Computed values

| Compound | Space group | Method | Result |
|---|---|---|---|
| Sc₂MoC₃ | Pbam, No. 55 | DFT-r2SCAN | absorption cross section per particle volume (C_abs/V) for a small sphere immersed in water, 400 to 700 nm 16 μm²/μm³; absorption cross section per particle volume (C_abs/V) for a small sphere immersed in water, 700 to 1350 nm 6.4 μm²/μm³ |
| BaSr₂Ga₂Sn₂ | Immm, No. 71 | DFT-r2SCAN | Sr NQCC (absolute value) 6.39 MHz; highest nuclear quadrupole resonance frequency of strontium 1.05 MHz; principal EFG component V_zz at the Ga site -2.56 ×10²¹ V/m²; Ga quadrupolar asymmetry parameter η_Q 0.21; Ga NQCC (absolute value) 10.6 MHz; highest nuclear quadrupole resonance frequency of gallium 5.34 MHz |
| MgCoBr₄ | C2/m, No. 12 | r²SCAN+U+rVV10 | net magnetization 0.00 μB/atom |
| CaEuO(BO₃) | Pnma, No. 62 | DFT-r2SCAN | mean atomic volume 13.4 Å³/atom |